DFT results

We ran CAM-B3LYP on Cd5ZnSeS3Te2 (space group Cm) and found that its formation energy referenced to the Cm phases of Cd5ZnSe4Te2 and Cd5ZnS4Te2 is -0.356 meV per atom.